First-principles data

Compound, Symmetry, Theory, Result
BiInMg4, P4/mmm, r²SCAN, nearest neighbours (Mg–In) 2.88 Å; nearest neighbours (Mg–Bi) 3.05 Å
CdCaSrP2, Cmc2_1, r²SCAN+rVV10, nearest neighbours (Cd–P) 2.59 Å; nearest neighbours (Ca–P) 2.86 Å; nearest neighbours (Sr–P) 3.04 Å
Zn4Sc3Ge4, C2/m, r²SCAN, nearest neighbours (Zn–Ge) 2.38 Å; nearest neighbours (Sc–Zn) 2.88 Å; nearest neighbours (Sc–Ge) 2.93 Å
Ta5Ge3C, P6_3/mcm, r²SCAN, nearest neighbours (Ta–C) 2.22 Å; nearest neighbours (Ta–Ge) 2.66 Å
PbSrO2, P2_1/m, r²SCAN+rVV10, nearest neighbours (Pb–O) 2.13 Å; nearest neighbours (Sr–O) 2.43 Å
AuSc5, C2/m, r²SCAN, nearest neighbours (Sc–Au) 2.83 Å; nearest neighbours (Sc–Sc) 3.06 Å
CsCd2Zn2As3, P4mm, r²SCAN+rVV10, nearest neighbours (Zn–As) 2.52 Å; nearest neighbours (Cd–As) 2.67 Å; nearest neighbours (Cs–As) 3.76 Å
Nb3VMn4, P4/mmm, r²SCAN, nearest neighbours (V–Mn) 2.60 Å; nearest neighbours (Nb–Mn) 2.63 Å